Simulation summary

* Ca₄Fe intermetallic (space group Pm3̄m): HSE06 calculated E_gap 0.00 eV
* SrIrO₆I (space group P312): HSE06 calculated E_gap 2.73 eV